At the QSGW with the vertex level, CdZnS2 (P-4m2) shows a band gap by QSGW with the vertex of 3.04 eV and a least direct gap by QSGW with the vertex of 3.04 eV.